First-principles data

PBEsol (partly with r2SCAN force constants) + T-matrix and Boltzmann transport gives Sb_C in 4H-silicon carbide (P6_3mc, hexagonal) (4H, C(h) site, neutral charge state, 1 unpaired electron, directionally averaged) (remark: the same calculation in r2SCAN missed its lab check; leaves out scattering by the defect's spin or reorientation; from a small supercell, whose images affect the defect strongly; sensitive to a small gap between the defect's levels) a defect concentration n_d that lowers κ_L by 10% at 300 K of 1.1e+18 cm^-3 and a defect concentration n_d that lowers κ_L by 50% at 300 K of 2.8e+19 cm^-3.